Calculated properties

Compound & Symmetry & Case & Theory & Remark & Result & experiment \\
\hline
Sn$_{4}$C$_{3}$Ge & #160 & - & GGA-PBE & - & electronic DOS in a window of about ±0.2 eV centered on the Fermi energy 0.197 states/eV per atom & - \\
NbWS$_{4}$ & #8 & 2D form, N = 2 layers & rev-vdW-DF2 & - & vacuum work function 6.1 eV & - \\
hexagonal close-packed rhodium & - & (10-11) surface, 6.2 Å thin film & GGA-PBE & doubtful: it includes the strain energy of another functional's geometry & surface energy per unit area 2.1 J/m2 & - \\
WSiC$_{2}$ & #186 & substitutional Ga on the Si site, 1/8 substitution & MS2 & - & electronic DOS in a window of about ±0.4 eV centered on the Fermi energy 0.364 states/eV per atom & - \\
Mo$_{3}$Ir & #223 & - & GGA-PBEsol & - & lattice parameter a 4.942 angstrom & a = 4.972 Å (Cr3Si type) \\
In3GaTe2Se2 & P3m1 & Cd substituting for In (next to 1 In and 3 Te), 1 in 12 & r2SCAN+D3(BJ) & - & lattice parameter a 4.103 angstrom; c 17.01 angstrom; average distance from the impurity site to the 4 nearest atoms 2.786 angstrom; ΔV$_{atom}$/V$_{atom}$ -1.100 % & - \\
Sn$_{3}$S$_{2}$Se$_{4}$ & #12 & 2D form, N = 2 layers & PBE+D3(BJ) & - & energy of cleavage 0.4 J/m2 & - \\
marcasite iron disulfide & - & (010) surface, 10.8 Å thin film & HSE & doubtful & computed direct band gap 1.784 eV & - \\